According to PBE0@PBE, HfZrGe2O8 in I-4 (at 5 GPa) has a calculated direct band gap of 6.823 eV.